{"formula": "Pb2SSe", "sg": "C2/m", "xc": "r2SCAN+SOC", "remark": "doubtful: it includes the strain energy of another functional's geometry", "ΔH_f [eV/atom]": -0.56}
{"formula": "Co2NbSi2", "sg": "I4/mmm", "xc": "GGA-PBEsol", "remark": "without LO-TO splitting", "highest Γ-point phonon frequency [cm^-1]": 563}